Formula  Space group  System  Functional  Remark  Result
Si(100)-(2×1), with one F on each dimer atom  -  surface F atom (bonded to Si of the adsorbate; 0.2 Å below the adsorbate-free surface's top heavy atom) beside reacted SiH3(NMe2) (split into C2H8FNSi (with F from the slab, with no bond to the surface) and H (on Si)), coverage 0.85 per nm²  r2SCAN ΔSCF on r2SCAN+rVV10 geometries  its lab check passed, but had no case like this; other products may be lower  F 1s binding energy (referenced to the vacuum level of the adsorbate-free surface, calibrated to one measured line) 691.61 eV
zeta-niobium pentoxide  -  Pt_i  HSE  this charge state isn't settled  nearest-neighbor Pt-O distance (charge state +6) 1.89 angstrom; nearest-neighbor Pt-O distance (charge state +5) 1.89 angstrom; nearest-neighbor Pt-O distance (charge state +4) 1.95 angstrom; nearest-neighbor Pt-O distance (charge state +2) 1.99 angstrom
low-cristobalite SiO2(101) carrying 4.9 single (Q³) SiOH groups per 100 Å²  -  reaction O-Al(OiPr)2* + H2O → O-Al(OH)(OiPr)* + iPrOH (co-reactant's ligand exchange; following O-H* + Al(OiPr)3 → O-Al(OiPr)2* + iPrOH; the grafted Al is bonded to one O and one OH of the surface), in-plane supercell area of 1.63 nm²  r2SCAN+rVV10  this method missed its lab check on barriers  E_act (adsorbed reactants → TS) 0.31 eV; transition-state energy relative to the separated reactants -0.78 eV; reverse energy barrier from the product state before desorption 0.13 eV
amorphous phase of In-Ga-Zn-O with 1:1:4 cation stoichiometry  -  In atom (bonded to 4 O and 1 H; to 5 O without the defect; 1.90 Å from the defect) at an O vacancy holding one H (charge +1; as H on metal; the missing O was bonded to 2 In and 2 Zn; nearest metals In at 1.9 Å, Zn at 2.0 Å, Zn at 2.2 Å, In at 3.0 Å and Ga at 3.0 Å)  r²SCAN  not checked against measurements; a learned potential made the glass; without the cell's charged background, about 0.2 eV higher per unit of positive charge; with the core hole its sign may differ  initial-state In 1s core-level binding energy shift relative to the In average in the defect-free film 0.21 eV; initial-state contribution to the In 1s binding energy shift, referenced to the same atom with no defect present 0.51 eV
reaction Ni(dmap)2* → Ni(dmap)* + dmap* on Al/Ni-terminated NiAl(110) precovered with 1.2 dmap per nm²  -  1.64 nm² cell, dmap: 1-dimethylamino-2-propoxide  harmonic transition-state theory on rev-vdW-DF2  this method missed its lab check on clean surfaces' barriers; the layer has a lower arrangement that the search missed; the search may have missed a lower arrangement of the layer; may be too fast, as any rise to the separated fragments isn't counted; DFT didn't follow the whole path  decadic logarithm of the forward rate coefficient in s⁻¹ at 200 °C 12.1; decadic logarithm of the forward rate coefficient in s⁻¹ at 300 °C 12.3; decadic logarithm of the forward rate coefficient in s⁻¹ at 400 °C 12.5
ordinary Si-Si bond with 2 additional fluorine atoms close to the interface between SiO2 and Si0.75Ge0.25(001) coherently strained to Si  -  depth in Si0.75Ge0.25 = 1.5 Å, relative to interface 1  HSE  one site in one model; one charge is only metastable; includes a wider rearrangement of the stack; its depth differs with its charge; this method missed its lab check  energy of the +2/0 transition level relative to the valence-band edge of Si0.75Ge0.25 -0.33 eV; energy of the +1/0 transition level relative to the valence-band edge of Si0.75Ge0.25 -0.66 eV
4H-silicon carbide  P6_3mc, #186  Cl_C-P_Si pair, 4H polytype, charge 0, Cs symmetry, atom: the defect's P, with 3 C and 3 Si as neighbours  r²SCAN  -  single-atom spring constant k_max along the stiffest direction with all other atoms clamped 31.7 eV/Å²; on-site force constant along the intermediate principal axis (all other atoms fixed) 31.4 eV/Å²; minimum principal value of the onsite force-constant tensor Φii (all other atoms clamped) 17.2 eV/Å²
GeO2 layer on the (001) surface of germanium  -  Ge atom (bonded to 1 O at 1.79 Å and 3 Ge at 2.47 to 2.51 Å; 1.5 Å from the defect's centre; 0.9 Å into the amorphous GeO2 from the interface) at an O vacancy (charge 0; 1.5 Å into the amorphous GeO2 from the interface) in a stack  HSE  one small model of the interface  ground-state intrinsic atomic orbital (IAO) charge on the germanium atom 0.46 e